Calculations on RuO4 adsorbed on a full inhibitor layer of butylphosphonic acid (bound by BuPO3H2 + OH* → PC4H10O3* + H2O; 3.4 per nm²) on OH-terminated amorphous SiO$_{2}$ (4.1 OH nm⁻²) (1.45 nm² supercell) with r²SCAN+rVV10 (remark: not checked against measurements; one patch of a glass that a learned potential made; the slab has a lower form) yield a molecular adsorption energy (negative if bound) of -0.72 eV.

Calculations on Si2Cl6 adsorbed on a full inhibitor layer of butanethiol (bound by BuSH → C4H9* + S* + ½ H2; 2.7 per nm²), less one molecule per cell, on clean W(110) (1.48 nm² supercell) with rev-vdW-DF2//r²SCAN+rVV10 (remark: not checked against measurements) yield a molecular adsorption energy (negative if bound) of -0.64 eV.